Calculated properties

| Crystal | Symmetry | Functional | Remark | Result |
|---|---|---|---|---|
| Mn<sub>4</sub>SiO<sub>10</sub> | P4<sub>2</sub>/mnm, no. 136 | a test of r²SCAN+U's magnetic order (no splitting calculated) | not an altermagnet | mean altermagnetic spin-splitting energy calculated with the HSE06 hybrid functional 0.000 eV |
| IrCu<sub>2</sub>Ag | P4/mmm, no. 123 | r2SCAN meta-GGA | the magnetic order is undecided | maximum on-site magnetic moment 0.49 μ_B; saturation magnetic polarisation J<sub>s</sub> 0.13 T; absolute value of the spin polarization at E<sub>F</sub> 28 %; energy of the lowest non-ferromagnetic order relative to the ferromagnetic state 2 meV per magnetic atom |
| Fe<sub>4</sub>S<sub>3</sub> | P2<sub>1</sub>/m, no. 11 | r²SCAN+rVV10 | - | maximum on-site magnetic moment 2.91 μ_B; saturation magnetic polarisation J<sub>s</sub> 0.00 T; energy of the lowest non-ferromagnetic order relative to the ferromagnetic state -86 meV per magnetic atom |
| Bi2PtO6 | P63/mcm | r²SCAN+rVV10 | - | E<sub>form</sub> -0.74 eV atom⁻¹ |
| LiAsN2 | I-42d | r2SCAN meta-GGA | - | bulk modulus B 113 GPa |
| Ag<sub>2</sub>InAs | F-43m, no. 216 | r²SCAN+rVV10 | - | ρ 8.62 g cm⁻³; decomposition energy (negative if stable) 340 meV/atom; cohesive energy 2.85 eV atom⁻¹; total DOS at the Fermi energy 0.16 per eV per atom |
| NiCoMnMo4B7N7SeS7Br3Cl3 | P-3 | r²SCAN+rVV10 | - | maximum on-site magnetic moment 4.45 μ_B; saturation magnetic polarisation J<sub>s</sub> 0.00 T; energy of the lowest non-ferromagnetic order relative to the ferromagnetic state -4 meV per magnetic atom |
| ZnFe<sub>2</sub>V<sub>3</sub>O<sub>11</sub> | P-1, no. 2 | r²SCAN+U | - | maximum on-site magnetic moment 3.86 μ_B; saturation magnetic polarisation J<sub>s</sub> 0.00 T; energy of the lowest non-ferromagnetic order relative to the ferromagnetic state -6 meV per magnetic atom |
| Ag<sub>5</sub>AlS<sub>4</sub> | P2<sub>1</sub>2<sub>1</sub>2<sub>1</sub>, no. 19 | r²SCAN+rVV10 | - | calculated minimum direct band gap 0.39 eV |
| FeSc2TaS6 | P-31m | r²SCAN+rVV10 | - | calculated VBM–CBM gap 0.00 eV |
| Sc<sub>3</sub>Ge<sub>2</sub> | P4/mbm, no. 127 | r2SCAN meta-GGA | - | E<sub>form</sub> -0.84 eV atom⁻¹ |
| Mg<sub>3</sub>MoO<sub>6</sub> | R3, no. 146 | AFQMC on cohesion (with the RPA's size correction) | - | AFQMC cohesive energy 5.36 eV atom⁻¹; ratio of the correlation contribution to the total cohesive energy 43 % |
| CuSi<sub>2</sub>N<sub>3</sub> | Cmc2<sub>1</sub>, no. 36 | r2SCAN meta-GGA | - | volume per atom 10.5 Å3/atom |
| LaYO<sub>3</sub> | Cm, no. 8 | r2SCAN meta-GGA | - | rigidity modulus 55 GPa; modulus of elasticity 147 GPa |
| Zn2HfO4 | Pbcn | r2SCAN meta-GGA | - | magnetic moment 0.00 μB per atom |
| AuSb<sub>4</sub>P<sub>5</sub> | P1, no. 1 | r²SCAN+rVV10 | - | ρ 5.66 g cm⁻³; decomposition energy (negative if stable) 63 meV/atom; cohesive energy 3.25 eV atom⁻¹; total DOS at the Fermi energy 0.06 per eV per atom |